Formula	System	Functional	Remark	¹⁷O quadrupole coupling C_Q (eQV_zz/h) [MHz]	Asymmetry parameter of the nuclear quadrupole interaction
a-InGaZnO$_4$ (cooling rate 3 K/ps)	O atom (bonded to 1 In, 1 Ga and 1 Zn; 3.12 Å from the defect) at an O vacancy (charge +2; the missing O was bonded to 3 Ga; nearest metals Ga at 1.7 Å, Ga at 2.1 Å, Ga at 2.7 Å, Ga at 2.7 Å and In at 3.3 Å)	DFT-r2SCAN	such values missed their lab check; a learned potential made the glass; includes a lasting rearrangement of the glass	5.41	0.24